First-principles data

SnS2 (Fd-3m) / GGA-PBE / lattice parameter a: 10.54 angstrom / mass per unit volume: 4.144 g/cm³ / avg. NN distance r_NN: 2.602 angstrom / average distance from S to its 3 nearest neighbors: 2.602 angstrom [lab value: SnS2 (P-3m1): density = 4.5 g/cm³ (288 to 298 K)]
FeAs2 (Pnnm), Ir atom occupying a Fe lattice site, 1 in 8 / GGA-PBEsol / lattice parameter a: 5.257 angstrom / length of lattice vector b: 5.940 angstrom / c-axis lattice parameter: 2.881 angstrom / average distance from the dopant site to its 6 nearest neighbors: 2.448 angstrom / change in average atomic volume: 2.267 %
zinc-blende TaC / r²SCAN / lattice parameter a: 4.818 angstrom / mass per unit volume: 11.46 g/cm³ / avg. NN distance r_NN: 2.086 angstrom / smallest interatomic separation: 2.086 angstrom [lab value: TaC (fcc, Fm-3m): density = 14.48 g/cm³]
WCrS2Se2 (P3m1) / PBE+D3(BJ) / lattice parameter a: 3.161 angstrom / c-axis lattice parameter: 12.31 angstrom